Simulation summary

With r2SCAN+rVV10//rev-vdW-DF2, we obtain for Ta(NH)F2(ads) on nitrogen-terminated ε-TaN(10-11) (remark: the same calculation in rev-vdW-DF2 missed its lab check) a formation energy taking Ta(s), HF(g), NH3(g) and H2(g) as the reference states of -5.85 eV.
With DLPNO-CCSD(T)/CBS//B3LYP-D4 plus ωB97M-V/SMD solvation, we obtain for the aqueous-phase reaction of Y(OH)2(OSi(OH)3)(H2O) with HCl to give Si(OH)4 and YCl(OH)2(H2O) (pure water as a continuum only, non-dissociated solutes at 1 mol/L) (remark: checked against only a few measurements) a G(products) − G(reactants) at 25 °C of -60.0 kJ mol⁻¹.
With scalar-relativistic CCSD(T), we obtain for a single gas-phase pair of neutral Ne and Si atoms (lowest-lying state found, central collision (b = 0), energy in the centre-of-mass frame) (remark: not checked against measurements) a classical turning point at 1000 eV of 0.3417 Å and a classical turning point at 3000 eV of 0.2087 Å.
With optB88-vdW//rev-vdW-DF2, we obtain for Al(C2H5)2F* → Al(C2H5)F* + C2H5* on Al/Ir-terminated IrAl(110) (remark: this method puts whole depositions too far uphill) a surface reaction energy ΔE, each adsorbate in its own cell of -0.29 eV.
Calculations on the reaction AlH2* + F* + SiH4(g) → AlH3* + SiH3F(g) at the added Al atom (originally bonded to 5 F) on α-AlF3(01-12) plus one AlF3 unit (in-plane supercell area: 1.92 nm2) with RPBE//r2SCAN+rVV10 (remark: not checked against measurements; a state may be metastable) yield a ligand-uptake reaction energy of 0.98 eV.
Calculations on the reaction O-AlMe2* + OH → O-AlMe(OH)* + Me (ligand's substitution by a radical; following O-H* + AlMe3 → O-AlMe2* + CH4; the grafted Al is bonded to one O and one OH of the surface) on OH-terminated α-cristobalite SiO2(101) with 4.9 OH nm⁻² as single silanols (computational cell spanning 1.63 nm^2) with HSE06-D3(BJ)//r2SCAN+rVV10 with a ωB97M-V cluster correction (remark: not checked against measurements; an electron probably moves on adsorption; the surface has already gained unpaired spins) yield an energy change on reactant adsorption (adsorbed minus separated) of -2.05 eV.
Calculations on a free-standing 0.61 nm thick (110) film of AlNi (No. 221) (thickness: 3 atomic layers, adsorbate: Cl (ordered, top side only), coverage: 8.6 atoms/nm²) with r2SCAN meta-GGA yield a perpendicular offset Δz of Cl above the highest-lying atom of the film of 1.73 Å, a smallest Cl adatom–Ni nearest-neighbour separation of 2.32 Å, a smallest Cl adatom–Al nearest-neighbour separation of 2.41 Å and a shortest distance from adsorbed Cl to Cl of 2.86 Å.
With LAK + Landauer transport, we obtain for Cl at the (11-21)[1-100] symmetric tilt boundary in hexagonal close-packed Ru (substitutional at Ru site, 1.19 solute atoms/nm²) (remark: the same calculation in r2SCAN missed its lab check on pure metals' clean boundaries; may not be converged) a ΔγGB (specific resistance change from the clean GB) of 0.109 fΩ m², an area-specific resistance of 0.507 fΩ m², a 1 − T̄ (T̄ = mean electron transmission probability) of 44.3 % and a specific Landauer conductance (per unit area) of 0.8735 ×10¹⁵ S/m².
With LAK on r2SCAN geometries, we obtain for an O atom (bonded to 3 In and 1 Ga; 3.57 Å from the defect) at an O vacancy holding one H (charge +1; as H on metal; the missing O was bonded to 1 In, 1 Ga and 1 Zn; nearest metals Ga at 2.0 Å, In at 2.3 Å, Zn at 2.5 Å, Ga at 2.8 Å and Ga at 3.2 Å) in a-InGaZnO4 (remark: such values missed their lab check; a learned potential made the glass) a C_Q(¹⁷O) of 2.06 MHz.
With RPBE//rev-vdW-DF2, we obtain for the reaction cyclo[C(CH2CH3)(SiCl3)CHCHCHCH]* → (EtCp)* + SiCl3* on Ni/Si-terminated NiSi(010) (axes b < a < c) (remark: the barrier may be too low, as DFT didn't follow the whole path) a reaction barrier measured from the adsorbed reactant of 1.98 eV and a transition-state energy referenced to the vapor-phase reactant of 1.55 eV.
Calculations on an ordered monolayer of the carboxylic acid C9H18O2 (R-COOH → RCOO* + ½ H2, R = octyl) on bare TiN(100) surface (grafting density 3.2 molecules/nm², 2 per simulation cell) with rev-vdW-DF2 yield a number of gauche dihedrals in the tail chains of 0 per cell, a ⟨N_bonds⟩ (molecule–surface) of 2 per molecule and a mean d(O_mol–Ti_surf) of 2.08 Å.
Calculations on phosphorus in an interstitial position in alpha-As2Se3 with r2SCAN+rVV10 with HSE06 band edges (remark: a lower state may be missing; a charge may not be stable; unreliable, as a larger cell changes the relaxation energy greatly) yield a Franck–Condon shift for electron capture at charge 0 of 0.34 eV.
With r2SCAN+rVV10, we obtain for 3-hexyne adsorbed on β-Si3N4(0001) with 6.0 NH2 and 6.0 NH per nm² (0.67 intact molecules per nm²) a smallest interatomic distance between non-bonded adsorbate C and surface H atoms of 2.40 Å.
Calculations on chlorine substituting for oxygen in amorphous indium gallium zinc oxide (In:Ga:Zn = 5:1:3) (charge +1, as a chloride ion, with Cl bonded to Zn at 2.48 Å, In at 2.51 Å, In at 2.55 Å) with r2SCAN meta-GGA (remark: a learned potential made the glass) yield a highest harmonic frequency from a partial Hessian of the defect atoms only of 292 1/cm and a Bader charge q_Bader of that Cl of -0.63 e.
With r2SCAN meta-GGA, we obtain for interstitial H in amorphous In-Ga oxide (In:Ga = 1:2) (180-atom sample no. 4, Fermi level at the conduction band minimum, against ½H2) (remark: a learned potential made the glass; not checked against measurements) a ΔEf of the most stable configuration among the sites, q = +1 of -1.19 eV and a formation energy at the most stable site in charge state -1 (hydride only at charge -1) of 0.74 eV.
Calculations on F adatom overlayer on W(110) (periodic surface cell of 1.14 square nanometres) with rev-vdW-DF2 yield an adlayer formation energy per adsorbate at 16.7/nm², with gas-phase F2 as the reference state of -3.74 eV, an adlayer formation energy per adsorbate at 17.6/nm², with gas-phase F2 as the reference state of -3.70 eV and an adlayer formation energy per adsorbate at 19.3/nm², with gas-phase F2 as the reference state of -3.46 eV.